{"compound": "Pd9CuBi2", "space_group": "P4/mmm", "method": "HSE", "density of states within about 0.4 eV of the Fermi level [states/eV per atom]": 0.446}
{"compound": "B4 Fe1 W7", "space_group": "C2/m", "system": "two solute atoms near each other", "method": "r²SCAN", "density of states within about 0.4 eV of the Fermi level [states/eV per atom]": 0.454, "spin polarisation near the Fermi level [%]": -12.20, "net spin moment of the cell [μB]": 4.803, "largest spin moment on one atom [μB]": 2.587, "interaction energy of the pair (negative for attraction) [eV]": 0.004}
{"compound": "HfTiBi", "space_group": "Pnma", "system": "neutral Bi vacancy, 24-atom cell", "method": "HISS", "density of states within about 0.4 eV of the Fermi level [states/eV per atom]": 0.496}
{"compound": "Sc3 Te4", "space_group": "Cmmm", "system": "chlorine-on-tellurium substitution (5-fold site), 1 in every 16 substituted", "method": "SG4", "density of states within about 0.4 eV of the Fermi level [states/eV per atom]": 0.452}
{"compound": "C1 Fe2 Ga2 Y1", "space_group": "P4/mmm", "system": "lanthanum-on-yttrium substitution, 1 in every 4 substituted", "method": "GGA-PBEsol", "density of states within about 0.4 eV of the Fermi level [states/eV per atom]": 0.678}
{"compound": "Hf2 Ir5 Pt1", "space_group": "Pbam", "method": "r2SCAN+SOC", "density of states within about 0.4 eV of the Fermi level [states/eV per atom]": 0.573}
{"compound": "C1 N3 Nb2 Ti2", "space_group": "P4mm", "system": "oxygen-on-nitrogen substitution (site 3 of 3), 1 in every 12 substituted", "method": "SG4", "density of states within about 0.4 eV of the Fermi level [states/eV per atom]": 0.441}
{"compound": "Ag4 In8 Sr1", "space_group": "C2/m", "system": "neutral antisite silver on the indium sublattice (10-fold site), supercell of 26 atoms", "method": "MS0", "density of states within about 0.4 eV of the Fermi level [states/eV per atom]": 0.307}
{"compound": "Ba2 Hf1 O6 Sc1", "space_group": "Fm-3m", "system": "neutral antisite scandium on the barium sublattice, supercell of 30 atoms", "method": "GGA-PBEsol", "density of states within about 0.4 eV of the Fermi level [states/eV per atom]": 0.604}
{"compound": "SnSi3C2Ge2", "space_group": "Pm", "system": "neutral Si vacancy (site 6 of 6), 32-atom cell", "method": "HSE", "density of states within about 0.4 eV of the Fermi level [states/eV per atom]": 0.107}
{"compound": "AlB2-type niobium diboride", "space_group": "P6/mmm", "system": "magnesium-on-niobium substitution, 1 in every 8 substituted", "method": "OFR2", "density of states within about 0.4 eV of the Fermi level [states/eV per atom]": 0.292}
{"compound": "Ag1 Y5 Zn2", "space_group": "Fmmm", "system": "cadmium-on-zinc substitution, 1 in every 8 substituted", "method": "HISS", "density of states within about 0.4 eV of the Fermi level [states/eV per atom]": 0.788}
{"compound": "C4 Hf2 Nb1 Ta1", "space_group": "I4/mmm", "method": "mBEEF", "density of states within about 0.4 eV of the Fermi level [states/eV per atom]": 0.266}
{"compound": "Pb1 Pd2 Sc2", "space_group": "P4/mbm", "method": "MS0", "density of states within about 0.4 eV of the Fermi level [states/eV per atom]": 0.482}
{"compound": "Ag7 Cu2", "space_group": "C2/m", "method": "r²SCAN", "density of states within about 0.4 eV of the Fermi level [states/eV per atom]": 0.271}
{"compound": "cubic Laves phase GdNi2", "system": "calcium-on-gadolinium substitution, 25% Ca doping", "method": "r²SCAN", "density of states within about 0.4 eV of the Fermi level [states/eV per atom]": 0.704, "spin polarisation near the Fermi level [%]": 20.69, "net spin moment of the cell [μB]": 20.98, "largest spin moment on one atom [μB]": 7.195}